Calculated properties

Compound, Symmetry, Case, Method, Remark, Result, expt.
CMg2Y6, C2/m, "(001)-oriented surface, 17.1 Å film", PET-OMat-S (machine-learned potential), -, E_surf 0.73 J m⁻², -
H4MgSr, Cmc21, "(010)-oriented surface, 6.6 Å film", r2SCAN+rVV10, doubtful: it includes the strain energy of another functional's geometry, E_surf 0.44 J m⁻², -
Ba4Sr3Ca2, C2/m, -, HISS+SOC, -, calculated bandgap energy 0.00 eV, -
C5Ta3V2, C2/m, "boron at the carbon position (next to 3 Ta and 3 V), 1 in 15", r2SCAN meta-GGA, -, DOS within ~0.4 eV of EF 0.360 states/eV per atom, -
As3CuGe2, Cc, "silicon at the germanium position (site 1 of 2), 1 in 12", vdW-DF-cx, doubtful: it includes the strain energy of another functional's geometry, substitution energy -0.03 eV, -
InMgPdTi, P4mm, "cadmium at the indium position, 1 in 8", r2SCAN meta-GGA, -, cell length a 3.102 Å; c-axis length 7.523 Å; average distance from the dopant site to its 12 nearest neighbors 3.065 Å; change in average atomic volume -0.403 %, -
InSnI3, Cmcm, "S substituting for I (site 2 of 2), 1 in 18", DFT-LDA, doubtful: it includes the strain energy of another functional's geometry, substitution energy 1.20 eV, -
sodium gadolinium sulfide, R-3m, -, HSE06 hybrid DFT, -, highest spin moment of any atom 6.863 μ_B, -
AuCu2InSn4, P-3m1, -, PET-OMAD-S (machine-learned potential), -, volume per atom 21.5 Å3/atom, -
Ag3Cl16I2K3Os3, P1, middle pair, MACE-MPA-0 (machine-learned potential), -, binding energy Eb of the defect pair (negative for attraction) -0.014 eV, -
CsCl-type LaTl, Pm-3m, "neutral boron at an interstitial site, 32-atom cell, La-rich", HSE06 hybrid DFT, doubtful: it includes the strain energy of another functional's geometry, defect formation enthalpy ΔHf 1.37 eV, -
strontium nickelate, Pnma, "(001)-oriented surface, 8.0 Å film", GGA-PBEsol, -, DOS within ~0.2 eV of EF 0.854 states/eV per atom; spin polarization P close to the Fermi level -68.02 %; highest spin moment of any atom 0.371 μ_B, -
strontium selenite, Pnma, "(100)-oriented surface, 18.7 Å film", TM, -, E_vac − E_VBM 5.62 eV, -
Sc3RhCo2, P4/mmm, "(101) surface, 11.8 Å film", N12, -, spin polarization P close to the Fermi level 14.41 %; highest spin moment of any atom 1.140 μ_B, -
Al4As3Ga2Sb3, P3m1, "neutral gallium on the arsenic site (next to 1 Al and 3 Ga), 48-atom cell", r2SCAN+D4, "doubtful: the moment doesn't fit the electron count, so bands are partly filled on this k-mesh", calculated energy separation between the highest filled and lowest empty states 0.000 eV, -
FePd3, R-3m, "(11-20)-oriented surface, 5.4 Å film", PBEsol+SOC, -, magnetic moment per atom 1.00 μ_B/atom, -
KRbSbScTe4, P2/m, -, DFT-LDA, -, formation energy from the elements -0.94 eV atom⁻¹, -
CaCuZnAl, R3m, "(11-20) surface, 6.4 Å film", HSE06 hybrid DFT, -, DOS within ~0.2 eV of EF 0.450 states/eV per atom, -
Al2Au8Mg, C2/m, -, GGA-PBEsol, -, lowest optical phonon frequency at Γ (imaginary shown as negative) 31.38 cm⁻¹, -
Al3IrPd2Y3, P31m, -, rev-vdW-DF2, -, DOS within ~0.4 eV of EF 0.691 states/eV per atom, -
In2Mg7, P-31m, -, MS2, -, DOS within ~0.4 eV of EF 0.394 states/eV per atom, -
FeAuZn, P4/nmm, "(001) surface, 9.5 Å film", HSE06 hybrid DFT, doubtful, work function 4.38 eV, -
Sc2SiTe, R-3m, "(10-10) surface, 3.4 Å film", DFT-LDA, doubtful: it includes the strain energy of another functional's geometry, E_surf 1.45 J m⁻², -
W2MoCo3, Pmm2, "(110) surface, 6.4 Å film", r2SCAN meta-GGA, -, E_surf 2.75 J m⁻², -
indium bismuthide, P4/nmm, "manganese at the indium position, 1 in 16", r2SCAN+rVV10, -, spin polarization P close to the Fermi level 5.67 %; total spin moment per cell 4.613 μ_B; highest spin moment of any atom 4.537 μ_B, -
RuCoNi6Si8, Pm, -, OFR2, -, DOS within ~0.4 eV of EF 0.298 states/eV per atom, -
Ba2Cu2O3, C2/m, "(100)-oriented surface, 19.4 Å film", MACE-MPA-0 (machine-learned potential), -, E_surf 0.54 J m⁻², -
ZrSSe, Pnma, "neutral F interstitial, 24-atom cell", HSE06 hybrid DFT, "doubtful: the k-mesh, or the interpolation on it, may be too coarse", calculated largest gap near EF 1.267 eV, "ZrSSe (P-3m1): band gap = 1.46 eV (single crystal, n-type, approximate)"
CuV3, Pm-3n, "chromium at the vanadium position, 1 in 24", GGA-PBEsol, doubtful, total spin moment per cell 2.68 μ_B, -
Rh2Te, P31m, "neutral tellurium on the rhodium site (4-fold site), 27-atom cell, Rh-rich", rev-vdW-DF2, doubtful: it includes the strain energy of another functional's geometry, defect formation enthalpy ΔHf 1.09 eV, -
AlMnSi, I4mm, "(110)-oriented surface, 8.5 Å film", PBEsol+DMFT, -, maximum long-time d-shell magnetic moment in the paramagnetic phase 2.284 μ_B; largest unscreened (instantaneous) d-shell local moment 2.801 μ_B, -
CdS4Sn3, Pm-3m, -, r2SCAN meta-GGA, -, DOS within ~0.4 eV of EF 0.129 states/eV per atom, -